Calculated properties

r²SCAN+rVV10 gives rhombohedral Zr2Mo2CrC5 in R3m, #160 ([0001] axis strained uniaxially by +2%) a net moment of 0.21 μB per atom. PBEsol predicts that monoclinic Cd2Zr3O8 in C2/m, #12 ((010) in-plane biaxial strain of +1%) has an energy relative to the unstrained cell of 1.661 meV/atom and a mean in-plane stress, positive in tension of 2.134 GPa. r²SCAN predicts that tetragonal MnGe4Se5 in I4, #79 (remark: not the ground state; doubtful) has a mean electron mass of 0.24 electron masses. PET-OMat-S (machine-learned potential) gives Pt5GaAs in P4/mmm a bulk modulus of 191 GPa.